Simulation summary

## MnCo2Ga3 in P4/mmm
PBEsol+DMFT results
max. long-lived d moment (PM state): 2.816 Bohr magnetons
instantaneous d-shell moment (maximum over sites): 3.155 Bohr magnetons